Calculated properties

| Formula | System | Functional | Remark | E_m (hop into adjacent W vacancy) [eV] |
|---|---|---|---|---|
| Li substituting for W in amorphous W50Si20N30 | average over sites | RPBE on r2SCAN geometries | not checked against measurements; a learned potential made the glass; other atoms move most in some hops; some hops end in hardly any well; only 2 sites gave a value; sites were chosen for an easy hop of the host's atom | 0.43 |
| Pd substituting for W in amorphous W36Si14N50 | average over sites | RPBE on r2SCAN geometries | not checked against measurements; a learned potential made the glass; only 2 sites gave a value; sites were chosen for an easy hop of the host's atom | 0.87 |
| Zn substituting for W in amorphous W39Si23N38 | average over sites | DFT-r2SCAN | not checked against measurements; a learned potential made the glass; some hops don't start from their lowest state; sites were chosen for an easy hop of the host's atom | 0.59 |
| Be substituting for W in amorphous W36Si14N50 | average over sites | RPBE on r2SCAN geometries | not checked against measurements; a learned potential made the glass; other atoms move most in some hops; sites were chosen for an easy hop of the host's atom | 0.75 |